DFT results

CsCl-type LaS; DFT (r2SCAN); magnetic moment: 0.29 μB/atom
triclinic Mg$_{2}$V$_{2}$O$_{7}$; DFT (r2SCAN); formation energy: -2.77 eV/atom [measured: formation enthalpy = -2835.9 kJ/mol (triclinic, 298 K)]